Within r²SCAN, Ru$_3$Ir (space group No. 71) (cell parameters taken from Fe$_3$Ir) is found to have a mean distance to the closest neighbouring atom of 2.533 Å and a first-shell ⟨d⟩ at the Ru site of 2.675 Å.
TiWAlC (space group No. 187) (+1% strain along [1$\bar{1}$00], no Poisson relaxation) was studied in r²SCAN, where its mean distance to the closest neighbouring atom equals 2.284 Å, its minimum first-shell distance around W equals 2.128 Å and its longest W–X distance (X = first-shell neighbor) equals 2.134 Å.
VW$_4$Ge$_3$ (space group No. 140) (cell parameters taken from VW$_4$Si$_3$) was studied in r²SCAN, where its mean distance to the closest neighbouring atom equals 2.502 Å and its average Ge-site bond length (10 nearest neighbors) equals 2.611 Å.
Sr$_2$Pd$_3$Sb$_4$ (space group No. 115) (cell parameters taken from Sr$_2$Ni$_3$Sb$_4$) was studied in r²SCAN, where its mean distance to the closest neighbouring atom equals 2.750 Å and its average Pd-site bond length (4 nearest neighbors) equals 2.576 Å.
Within PBEsol, Ce$_2$CuRuSi$_2$ (space group No. 115) (ε$_{biax}$ = +1.5% in the (001) plane, all other strains zero) is found to have a mean distance to the closest neighbouring atom of 2.650 Å, a minimum first-shell distance around Si of 2.451 Å and a longest Si–X distance (X = first-shell neighbor) of 2.451 Å.
FeCoNi$_2$ (space group No. 25) ([001]–[100] shear strain: +0.75%) was studied in PBEsol, where its mean distance to the closest neighbouring atom equals 2.444 Å, its minimum first-shell distance around Co equals 2.436 Å and its longest Co–X distance (X = first-shell neighbor) equals 2.477 Å.
ordered Pb$_2$Cu$_2$Te$_{0.5}$S$_{0.5}$Se$_2$ (space group No. 2) (ε$_{biax}$ = +2.4% in the (100) plane, all other strains zero) was studied in r²SCAN, where its mean distance to the closest neighbouring atom equals 2.591 Å, its minimum first-shell distance around Te equals 2.717 Å and its longest Te–X distance (X = first-shell neighbor) equals 2.717 Å.
ScV$_2$ (space group No. 191) (ε$_{biax}$ = +3% in the (0001) plane, all other strains zero) was studied in r²SCAN, where its mean distance to the closest neighbouring atom equals 2.717 Å, its minimum first-shell distance around V equals 2.689 Å and its longest V–X distance (X = first-shell neighbor) equals 3.026 Å.
Bi$_2$GeO$_5$ (space group No. 36) (-3.6% strain along [010], no Poisson relaxation) was studied in r²SCAN, where its mean distance to the closest neighbouring atom equals 1.961 Å, its minimum first-shell distance around O equals 1.728 Å and its longest O–X distance (X = first-shell neighbor) equals 2.750 Å.
Within PBEsol, Hf$_3$Cr$_2$C$_2$N$_3$ (space group No. 160) (cell parameters taken from Ti$_3$Cr$_2$C$_2$N$_3$) (remark: doubtful) is found to have a mean distance to the closest neighbouring atom of 2.062 Å and an average Hf-site bond length (6 nearest neighbors) of 2.157 Å.
Within PBEsol, Ru$_3$RhCo$_6$ (space group No. 156) (+4.5% strain along [1$\bar{1}$00], no Poisson relaxation) is found to have a mean distance to the closest neighbouring atom of 2.495 Å, a minimum first-shell distance around Rh of 2.590 Å and a longest Rh–X distance (X = first-shell neighbor) of 2.680 Å.
Within r2SCAN+rVV10, Nb$_4$WSe$_{10}$ (space group No. 160) (ε$_{biax}$ = +3% in the (0001) plane, all other strains zero) is found to have a mean distance to the closest neighbouring atom of 2.612 Å, a minimum first-shell distance around W of 2.585 Å and a longest W–X distance (X = first-shell neighbor) of 2.587 Å.
Within PBEsol, LiMnAu$_2$ (space group No. 225) (tetrahedral magnetic structure) is found to have a mean distance to the closest neighbouring atom of 2.692 Å.
In$_5$GaP$_6$ (space group No. 156) (ε$_{biax}$ = +2% in the (0001) plane, all other strains zero) was studied in r²SCAN, where its mean distance to the closest neighbouring atom equals 2.537 Å, its minimum first-shell distance around P equals 2.390 Å and its longest P–X distance (X = first-shell neighbor) equals 2.589 Å.
Within rVV10, Ca$_2$CrO$_3$I (space group No. 129) (cell parameters taken from Ca$_2$CrO$_3$Br) is found to have a mean distance to the closest neighbouring atom of 2.195 Å and an average I-site bond length (9 nearest neighbors) of 3.331 Å.
Ta$_3$Ru$_3$GeSi$_2$ (space group No. 189) (cell parameters taken from Hf$_3$Ru$_3$GeSi$_2$) was studied in r²SCAN, where its mean distance to the closest neighbouring atom equals 2.581 Å and its average Ta-site bond length (11 nearest neighbors) equals 2.881 Å.